Q: What does DFT-r2SCAN give for Fe₂GeSi (110) (space group P4/mmm) (spin-restricted)?
A: The surface energy is 1.39 J/m2.

Task: estimate the DFT-r2SCAN result for Sc₈C₂N₃ (space group C2/m).
Answer: enthalpy of formation -1.26 eV per atom

Q: What does strained cells' levels (r²SCAN, without spin-orbit coupling) give for Ga₈O₅(BO₄)(BO₃)₃ (space group Cm)?
A: The electron deformation potential is 6.5 eV.

Task: estimate the full matrix elements in PBEsol, on HSE06's bands result for LiBeP (space group P4/nmm).
Answer: electron mobility calculated with full electron–phonon matrix elements 270 cm2/V·s

Task: estimate the DFT-r2SCAN result for ThGe₂ (thorium digermanide) (space group Cmmm).
Answer: incompressibility 95 GPa

Q: What does DFT-r2SCAN give for Rh₃CuAl₂ (101̄0) (space group P3̄m1)?
A: The work function φ is 4.68 eV.

Q: What does DFT-HSE06 give for cubic rubidium hexafluorogermanate?
A: The enthalpy of formation is -2.88 eV per atom.

Task: estimate the HSE06+D3 result for GeIBr (space group P3̄m1).
Answer: volume per atom 31.4 Å³/atom